PET-OMAD-S (machine-learned potential) gives Pb2Ge3HgTe6 in C2/m a lowest optical phonon at the zone centre (negative if imaginary) of 15.30 cm⁻¹.